DFT results

tetragonal In5CuS4Se4 (P-42m, #111) was studied in EV93, where its mean electron effective mass equals 0.19 electron masses.